## CuCsS6 (P-1, No. 2)
DFT (r2SCAN) results
energy required to separate the solid into free neutral atoms: 3.18 eV/atom

## Sr2YbNbO6 (P21/c)
r²SCAN+rVV10 results
energy required to separate the solid into free neutral atoms: 6.36 eV/atom

## β-gallium monosulfide
r²SCAN+rVV10 results
energy required to separate the solid into free neutral atoms: 3.83 eV/atom

## alpha-diiron trioxide
r²SCAN+rVV10 results
energy required to separate the solid into free neutral atoms: 5.41 eV/atom
lab value: cohesive energy = 5.04 eV per atom (heats of formation)

## Yb (Fm-3m)
DFT (r2SCAN) results
energy required to separate the solid into free neutral atoms: 2.07 eV/atom
lab value: Yb (fcc, Fm-3m): cohesive energy = 1.6 eV per atom

## FeSi-type chromium monosilicide
r²SCAN+rVV10 results
energy required to separate the solid into free neutral atoms: 4.47 eV/atom

## half-Heusler TiNiSn (F-43m), on the r2SCAN structure
RPA results
energy required to separate the solid into free neutral atoms: 4.64 eV/atom

## SnPtHf (F-43m, No. 216)
DFT (r2SCAN) results
energy required to separate the solid into free neutral atoms: 6.19 eV/atom

## AlB2-type manganese diboride
r²SCAN+rVV10 results
energy required to separate the solid into free neutral atoms: 5.71 eV/atom

## skutterudite iridium triantimonide
r²SCAN+rVV10 results
energy required to separate the solid into free neutral atoms: 4.38 eV/atom

## B2 CoHf (Pm-3m, No. 221)
r²SCAN+rVV10 results
energy required to separate the solid into free neutral atoms: 6.25 eV/atom

## uranium trialuminide (Pm-3m, No. 221)
r²SCAN+rVV10 results
energy required to separate the solid into free neutral atoms: 4.56 eV/atom

## PbBi2S4 (Pnma)
r²SCAN+rVV10 results
energy required to separate the solid into free neutral atoms: 3.45 eV/atom

## SnTiNi2 (Fm-3m, No. 225)
DFT (r2SCAN) results
energy required to separate the solid into free neutral atoms: 4.74 eV/atom

## MnRu2Ge (Fm-3m, No. 225)
r²SCAN+rVV10 results
energy required to separate the solid into free neutral atoms: 5.60 eV/atom

## Cr5Ge3 (I4/mcm, No. 140)
DFT (r2SCAN) results
energy required to separate the solid into free neutral atoms: 3.64 eV/atom